Simulation summary

polar orthorhombic HfO2 (space group 29) with cation-site In at 6.25% and compensating O vacancies on 1.56% of the O sublattice, (001) film at -2% biaxial strain, one quasi-random Hf30In2O63 cell, single domain, axis 1 the long one and 3 along the polarization as counted from fluorite | DFT (r2SCAN) (remark: not checked against measurements) | piezoelectric constant e33: -0.51 C m⁻² | piezoelectric constant e31: -0.89 C m⁻² | piezoelectric constant e32: -1.23 C m⁻² | piezoelectric constant e15: 0.01 C m⁻² | piezoelectric constant e24: 0.73 C m⁻²
one extra H2O molecule (intact or dissociated into two OH groups) in amorphous In-Ga-Zn-O (In:Ga:Zn = 5:1:6), mean over sites beside voids, Fermi level at the conduction band minimum, against water vapour | HISS (remark: a learned potential made the glass; not checked against measurements, and a related check on crystals missed; without dispersion) | formation energy (charge 0, as two hydroxyls): -1.09 eV | formation energy (charge 0, as a whole molecule): -0.46 eV
amorphous SiO2 with 4.1 OH per 100 Å² of surface, trichloro(cyclopentadienyl)hafnium adsorbed on a full inhibitor layer of acetic acid (bound by AcOH + OH* → C2H3O2* + H2O; 3.4 per nm²), less one molecule per cell,, 1.45 nm² cell, gas at 10 Pa | transition-state theory on HSE06-D3(BJ)//r²SCAN+rVV10 (remark: not checked against measurements; one patch of a glass that a learned potential made; the slab has a lower form; with estimated vibrations) | log10 of the equilibrium site occupancy (fraction of sites) by the intact molecule at 250 °C, neglecting reactions: -4.9
IrSi(011) surface reaction cyclo[CH(SiH2)CHCHCHCH]* → cyclo[CH(SiH)CHCHCHCH]* + H* (silicon termination, unit cell with b < a < c) | optB88-vdW//rev-vdW-DF2 (remark: not checked against measurements) | reaction energy with each species adsorbed separately: 0.01 eV
Si–N bond cleavage by H3PO4 at Si(NH2)2-NH in the Si(NH2)2NH(SiH2NH)2 ring (silicon nitride cluster model) in aqueous solution, 3 further explicit waters, etchant at 1 mol/L, associative path | ωB97M-V/SMD//B3LYP-D4 (remark: this method missed its lab check; ωB97M-V's Si-N barriers are far below those from measured etch rates) | contribution of the gas-phase electronic energy to Δ‡G at T = 25 °C: 39.2 kJ mol⁻¹ | implicit solvation term in ΔG‡ (25 °C): -30.9 kJ mol⁻¹ | zero-point correction to the Gibbs free energy barrier at 25 °C: 0.8 kJ mol⁻¹ | thermal enthalpy term ΔH‡_therm of the Gibbs energy of activation at 25 °C: -2.0 kJ mol⁻¹ | −TΔ‡S (25 °C): 6.8 kJ mol⁻¹
first-order saddle point along the gas-phase silylation pathway from AlF3 + SiH2Cl2 to Al(SiHCl2)F2 + HF, singlet path | ωB97X-D3(BJ) | Al···F separation in the bond undergoing cleavage: 1.93 Å | Mayer bond order of the breaking Al–F bond: 0.48 | H···Si separation in the bond undergoing cleavage: 2.15 Å | Mayer bond order of the breaking H–Si bond: 0.26 | length of the forming Al–Si bond: 2.53 Å | Al–Si Mayer bond order (forming bond): 0.54
clean W(110), Cl atom (bonded to Si, and to W of the surface; one of 3 alike) of intact adsorbed SiHCl3, coverage 0.88 per nm² | RPBE ΔSCF on r²SCAN+rVV10 geometries (remark: its lab check passed, but had no case like this; at best metastable, as a reacted form is lower) | Cl 2p3/2 core-level binding energy (CLBE, Fermi-level reference, aligned to one measured peak): 200.73 eV
amorphous oxide with a metal composition of In:Ga:Zn = 2:3:1, Ga atom (bonded to 5 O; 3.37 Å from the defect) at an O vacancy holding one H (charge -1; as H on metal; the missing O was bonded to 2 In and 1 Ga; nearest metals Ga at 1.8 Å, In at 2.2 Å, In at 2.2 Å, Ga at 3.4 Å and In at 3.5 Å) | DFT (r2SCAN) (remark: not checked against measurements; a learned potential made the glass; it may ionize in a larger cell; metals trap two of the electrons, and in HSE06 such forms are almost never as stable as charge +1; includes a lasting rearrangement of the glass; without the cell's charged background, about 0.2 eV higher per unit of positive charge; with the core hole its sign may differ) | initial-state chemical shift of the Ga 1s binding energy from its mean in the defect-free film: -0.36 eV | initial-state ΔBE(Ga 1s) vs. the same atom without the defect: -0.09 eV
porous carbon-doped oxide (SiCOH) with a methyl-to-silicon ratio of 2:3 (Si27C18O45H54 supercell), one H2O molecule, at one cell's bottleneck, centred 2.9 Å from the nearest atom of the undisturbed glass, closest contact H to O 2.08 Å | r²SCAN on r²SCAN+rVV10 geometries (remark: the same calculation in r2SCAN+rVV10 missed its lab check on average over such films; the glass is a bond-switching model; a lower path may be missing) | activation energy of permeability (peak of the lowest-barrier path across the glass, gas-phase reference): -0.17 eV | activation energy for diffusion, from the most stable site to the top of the easiest path through the glass: 0.19 eV
N substituting for P in free-standing puckered monolayer black phosphorus | r²SCAN+rVV10 | preferred charge state when the Fermi level lies at the middle of the band gap: 0.00 e
the Cu vacancy on Al-terminated C2/m CuAl(11-1), top atoms shifted to the lowest form found in the cut's own cell, cell with β = 125° | RPBE (remark: not checked against measurements; another, rearranged cut of this plane is lower; this form of the face wouldn't be stable in equilibrium) | E_f^eff at 300 °C (relative to stoichiometric bulk): -0.12 eV
clean Si(001)-2×1, band of the P-H stretch of PH2 bonded to Si (2 modes per cell) at the reacting site after the step PH3(g) → PH2* + H* (at the two atoms of one dimer (bare Si and bare Ge)), 2.4 nm² cell | r²SCAN+rVV10 (remark: the product may have lower forms) | ν̃_harm of the band's lowest-wavenumber component: 2334 cm-1 | maximum harmonic wavenumber among the band's modes: 2355 cm-1
amorphous form of InGaZnO4, O atom (bonded to 3 In and 1 Zn; 3.17 Å from the defect) at an O vacancy holding two H (charge 0; as two H on metals; the missing O was bonded to 2 In and 1 Zn; nearest metals In at 2.0 Å, In at 2.4 Å, Zn at 3.2 Å, Ga at 3.3 Å and Ga at 3.6 Å) | LAK on r²SCAN geometries (remark: such values missed their lab check; a learned potential made the glass) | ¹⁷O quadrupolar coupling constant C_Q: -1.94 MHz
CFCCHC(CF2)O(ads) on Al-terminated CuAl2(001), θ phase | rev-vdW-DF2 (remark: this method missed its lab check) | formation energy relative to H2O(g), CH4(g), HF(g) and H2(g): 7.16 eV
gas-phase reaction B(OEt)3 + HF → BF(OEt)2 + EtOH | ωB97M-V//PBE0-D3(BJ) (remark: not checked against measurements) | molar enthalpy of reaction, Δ_rH_m, at 298 K: -11.1 kJ mol⁻¹ | reaction free energy at 298 K and 1 bar: -25 kJ mol⁻¹ | reaction free energy at 500 K and 1 bar: -36 kJ mol⁻¹ | reaction free energy at 700 K and 1 bar: -46 kJ mol⁻¹
plasma-free ALD of iridium on (211)-oriented iridium using cyclopentadienyliridium dicarbonyl and then O3, doses: 10 Pa for 2 s then 100 Pa for 10 s, with 5 s purges | a mean-field microkinetic model on r²SCAN+rVV10//rev-vdW-DF2 (worse than guessing on published processes) (remark: this model missed its lab check; every site acts as a step edge in the model; the precursor already loosens a ligand as it lands; the model has no sink for the precursor's carbon, so any that stays limits growth; saturation is unsure, as dense layers rebuild the surface; no growth of Ir, with solid IrO2 favoured; that may be false, as this functional puts deposition too far uphill) | net number of Ir atoms deposited per unit area per cycle at 100 °C: 0.00 atoms/nm² | net number of Ir atoms deposited per unit area per cycle at 300 °C: 0.00 atoms/nm²
the reaction NH3* → NH2* + H* on Ru(0001) precovered with 1.3 chd per nm², 1.59 nm² cell, chd: 1,3-cyclohexadiene | rev-vdW-DF2 (remark: this method missed its lab check on clean surfaces' barriers; the search may have missed a lower arrangement of the layer; any barrier to entering the layer is left out) | TS energy vs. gas-phase reactant: 0.18 eV
amorphous In-Ga oxide (In:Ga = 1:5), O atom (bonded to 1 In and 2 Ga at 1.82 to 2.10 Å), defect-free, quenched sample 1 | r²SCAN with semicore states (remark: such values missed their lab check; a learned potential made the glass) | ¹⁷O quadrupolar coupling constant C_Q: 4.84 MHz
Ta3O8 [#51] | rev-vdW-DF2 (remark: open d shells are described poorly without a U) | phonon cutoff frequency ν_max, excluding LO–TO splitting: 966 cm-1 | zero-point vibrational energy (ZPVE): 0.062 eV atom⁻¹ | vibrational contribution to the molar entropy at 298 K, per mole of formula units: 251.0 J/(mol K)
intermediate INT1 of aqueous-phase Si–N bond scission by OH⁻ in the Si3N4 model cluster Si(NH2)3-NHSi(OH)3, 3 further explicit waters, etchant at 1 mol/L, associative path; at this point: adduct | B3LYP-D4/C-PCM | length of the Si–N bond to the leaving group: 1.785 Å | internuclear separation R(Si–O) of the new bond: 1.836 Å | angle of the new bond relative to the bond to the leaving group: 88 °
gaseous Ge(iPr)Cl2, name: dichloro(isopropyl)germanium | ωB97M-V//ωB97X-D3(BJ) (remark: not checked against measurements) | adiabatic ionisation potential (AIP): 7.44 eV
NiAl(110) with 6.5 Cl per nm² on its terrace, etch step *NiCl + *Cl → NiCl2(g) (the Ni is an adatom, and takes Cl from the terrace), 0.92 nm² cell | r²SCAN+rVV10 (remark: not checked against measurements; the open-shell product is less sure) | overall activation energy with desorption included, taken as the largest climb from any state to a later one: 2.73 eV
amorphous oxide with a metal composition of In:Ga:Zn = 1:3:2, O atom (of those within 4 Å) whose 1s level changes most at an O vacancy holding one H (charge +1) | DFT (r2SCAN) (remark: such values missed their lab check; a learned potential made the glass) | mean magnitude of the ¹⁷O quadrupolar coupling constant C_Q over 17 sites: 4.03 MHz | lowest absolute value of C_Q(¹⁷O) across 17 sites: 1.35 MHz | maximum absolute nuclear quadrupole coupling constant C_Q of oxygen-17 among 17 sites: 6.43 MHz | site-to-site variation in the absolute ¹⁷O quadrupole coupling constant C_Q (1σ, 17 sites): 1.51 MHz | mean magnitude of the ¹⁷O quadrupolar coupling constant C_Q over the 5 sites coordinated by 2 Ga and 1 Zn: 4.94 MHz | size of the quadrupole coupling C_Q of ¹⁷O (mean over the 3 sites where it's bonded to 3 Ga): 5.00 MHz
CH3I* on Si-terminated C54-TiSi2(111) | detailed balance with unit sticking on optB88-vdW//rev-vdW-DF2 (remark: the same calculation in rev-vdW-DF2 missed its lab check on binding energies) | log₁₀ of the desorption rate coefficient in s⁻¹ at 200 °C: 9.7 | log₁₀ of the desorption rate coefficient in s⁻¹ at 300 °C: 10.5 | log₁₀ of the desorption rate coefficient in s⁻¹ at 400 °C: 11.1
SiCl4(ads) → SiCl3(ads) + Cl(ads) on MoSi2(112) (tetragonal, Si termination, O precoverage 12.1 nm⁻²), 1.24 nm² cell | r²SCAN+rVV10//rev-vdW-DF2 (remark: the same calculation in rev-vdW-DF2 missed its lab check on clean surfaces' barriers; the surface itself rearranges; the layer has a lower arrangement that the search missed; may include a further rebuilding of the surface) | activation energy (Ea) relative to the adsorbed reactant state: 1.52 eV
ferroelectric orthorhombic HfO2, Er-on-Hf substitution (Er_Hf) | DFT (r2SCAN) | shortest Er–O bond length, q = 0: 2.14 Å | Er off-site displacement, q = 0: 0.06 Å
Ti on In's site near the interface of amorphous HfO2 on amorphous In2O3, 3.0 Å into the amorphous In2O3 from interface 1 | DFT (r2SCAN) (remark: one site in one model; the glass itself may hold the carrier; the same calculation in HSE06 missed its lab check) | thermodynamic charge-state transition energy (+3/+1) measured from the valence band top of amorphous In2O3: 0.56 eV
amorphous Si3N4 with 4.3 NH2 and 4.3 NH per nm² versus amorphous SiO2 with 4.1 OH per nm², initial uptake of tricarbonyl(trimethylenemethane)ruthenium after the inhibitor butanal (100 Pa; a full layer wherever it stays), precursor at 10 Pa | transition-state theory on HSE06-D3(BJ)//r²SCAN+rVV10 (no better than guessing on published processes) (remark: r2SCAN+rVV10 missed its lab check on sticking probabilities; first steps on ideal surfaces, not a film's selectivity; one patch of a glass that a learned potential made; the limits are for a further step that takes 1 s or no time; the reference surface relaxed to a lower form; the slab has a lower form; this approach missed its lab check on selectivity) | lower bound on log10 of the Si3N4:SiO2 uptake-rate ratio at 150 °C: -5.6 | lower bound on log10 of the Si3N4:SiO2 uptake-rate ratio at 250 °C: -6.3 | lower bound on log10 of the Si3N4:SiO2 uptake-rate ratio at 350 °C: -5.6 | log10 of the Si3N4/SiO2 uptake rate ratio, upper limit, at 150 °C: -2.3 | log10 of the Si3N4/SiO2 uptake rate ratio, upper limit, at 250 °C: 0.5 | log10 of the Si3N4/SiO2 uptake rate ratio, upper limit, at 350 °C: 3.9
the reaction Al(N(CH3)3)* → Al* + N(CH3)3* on Al-terminated γ-TiAl(110) | rev-vdW-DF2 (remark: this method puts whole depositions too far uphill) | reaction energy with each species adsorbed separately: 0.25 eV
(0001)-oriented wurtzite-type GaN between Re(0001) electrodes at zero bias, 8 cation planes thick, hcp Re strained to fit the film, abrupt single-domain model | PBEsol on r²SCAN+rVV10 geometries (remark: the same calculation in r2SCAN+rVV10 missed its lab check; a band edge may be pinned at the Fermi level; includes any change in the interface's bonding) | ΔΦB for electrons (P away from electrode − P toward electrode): -0.87 eV
the gas-phase dissociative ionization e⁻ + RuCl3(NH2) → RuCl2(NH2) + Cl⁺ + 2 e⁻ | B2GP-PLYP-D3(BJ)//ωB97X-D3(BJ) (remark: not checked against measurements) | thermodynamic threshold energy at 0 K: 15.67 eV
amorphous SiO2 on the (010) surface of β-Ga2O3, O atom (bonded to 2 Si at 1.60 Å with an angle of 128°; 6.1 Å into the amorphous SiO2 from the interface) in a stack | PBEsol ΔSCF on HSE06 geometries (remark: atoms' shifts narrowly missed their lab check; one small model of the interface; includes this model's interface dipole) | O 1s XPS chemical shift from the mean line in the interior of the β-Ga2O3 layer: 1.16 eV | initial-state part of the O 1s shift (relative to the mean line inside the β-Ga2O3): -0.47 eV | final-state (screening) part of the O 1s shift (relative to the mean line inside the β-Ga2O3): 1.63 eV